Simulation summary

At the r2SCAN+rVV10 level, a surface O atom (bonded to H and 3 Zn; level with the adsorbate-free surface's top heavy atom) beside the adsorbed product of the step N2H4 → NHNH2* + H* (N2H4 dissociates at a bond to H) on clean (10-10) surface of wurtzite ZnO (at a coverage of 0.75/nm²) (remark: the product may have lower forms) shows an oxygen–hydrogen bond length of 0.97 Å, a d_min(O–Zn) of 1.99 Å and a d_max(O–Zn) of 2.15 Å.
At the r2SCAN+rVV10 level, an O atom (in HO3Ru; bonded to H and Ru, and to Ge of the surface) of reacted RuO4 (split into GeHO3Ru (with GeH from the slab, on Ge) and O (on Ge)) on H/Ge(100)-(2×1) (1 ML, one H per dimer atom) (at a coverage of 0.78/nm²) (remark: other products may be lower) shows an oxygen–hydrogen bond length of 0.97 Å, an oxygen–ruthenium bond length of 2.04 Å, an interatomic distance of the O-Ge bond (adsorbate to substrate) of 2.04 Å and a height above the topmost non-hydrogen atom of the adsorbate-free surface of 2.0 Å.
At the r2SCAN+rVV10 level, a surface O atom (bonded to H and Si, and to Hf of the adsorbate; level with the adsorbate-free surface's top heavy atom; one of 2 alike) beside intact adsorbed HfCl4 on silicon (111) surface with one OH bonded to every outermost atom (at a coverage of 0.87/nm²) (remark: an idealized termination) shows an oxygen–hydrogen bond length of 0.97 Å, an oxygen–silicon bond length of 1.74 Å and an O–Hf bond length to the adsorbate of 2.32 Å.
According to r2SCAN+rVV10, a surface O atom (bonded to H and 2 Al, and to Mg of the adsorbate; donating 2 H bonds to O; level with the adsorbate-free surface's top heavy atom; one of 3 alike) beside intact adsorbed MgCp2 on hydroxylated α-Al2O3(0001) surface with 15.3 bridging OH groups per nm² (at a coverage of 0.73/nm²) (remark: partly dissociated, with a bond stretched by over 18%) has an oxygen–hydrogen bond length of 0.98 Å, a d_min(O–Al) of 1.86 Å, a d_max(O–Al) of 1.97 Å, an O–Mg bond length to the adsorbate of 2.08 Å and a min. donated HB length (H···O) of 2.06 Å.
At the r2SCAN+rVV10 level, an O atom (bonded to H and C, and to La of the surface; donating an H bond to O) of intact adsorbed MeOH on hydroxylated hexagonal La2O3(0001), with 10.0 OH per nm² (coverage 0.83 per nm²) (remark: one of several forms of this termination; the surface is metastable, as it has a lower form; a bond of the surface opens) shows an oxygen–hydrogen bond length of 1.02 Å, an oxygen–carbon bond length of 1.42 Å, an interatomic distance of the O-La bond (adsorbate to substrate) of 2.66 Å, a H···O distance of the donated hydrogen bond of 1.52 Å and a height above the topmost non-hydrogen atom of the adsorbate-free surface of 0.7 Å.
According to r2SCAN+rVV10, an O atom (bonded to H and O, and to Co of the surface) of intact adsorbed H2O2 on bare Co(0001) (coverage 1.19 per nm²) (remark: at best metastable, as a reacted form is lower) has an oxygen–hydrogen bond length of 0.97 Å, an O–O bond length of 1.47 Å, an interatomic distance of the O-Co bond (adsorbate to substrate) of 2.11 Å and a height above the topmost non-hydrogen atom of the adsorbate-free surface of 2.2 Å.
According to r2SCAN+rVV10, an O atom (in OH; bonded to H, and to Si of the surface) of reacted H2O2 (split into OH (on Ge and Si) and OH (on Si)) on pristine Si0.5Ge0.5(100) with buckled dimers in a p(2×2) arrangement (at a coverage of 0.82/nm²) (remark: one random arrangement of the alloy; other products may be lower) has an oxygen–hydrogen bond length of 0.96 Å, an interatomic distance of the O-Si bond (adsorbate to substrate) of 1.65 Å and a height above the topmost non-hydrogen atom of the adsorbate-free surface of 0.9 Å.
According to r2SCAN+rVV10, a surface O atom (bonded to H and Si, and to S of the adsorbate; donating an H bond to O; 0.2 Å below the adsorbate-free surface's top heavy atom) beside adsorbed atomic S on α-quartz SiO2(0001) with a geminal silanol density of 9.7 nm⁻² (at a coverage of 0.70/nm²) (remark: at best metastable, as a reacted form is lower) has an oxygen–hydrogen bond length of 1.06 Å, an oxygen–silicon bond length of 1.67 Å, an O–S bond length to the adsorbate of 1.81 Å and a H···O distance of the donated hydrogen bond of 1.42 Å.
According to r2SCAN+rVV10, an O atom (bonded to H and C, and to Hf of the surface; donating an H bond to O) of intact adsorbed iPrOH on fluorinated (001) surface of monoclinic HfO2 with a bridging F coverage of 7.6 nm⁻² (at a coverage of 0.95/nm²) (remark: one of several forms of this termination; the surface is metastable, as it has a lower form) has an oxygen–hydrogen bond length of 0.98 Å, an oxygen–carbon bond length of 1.47 Å, an interatomic distance of the O-Hf bond (adsorbate to substrate) of 2.23 Å, a H···O distance of the donated hydrogen bond of 1.93 Å and a height above the topmost non-hydrogen atom of the adsorbate-free surface of 0.9 Å.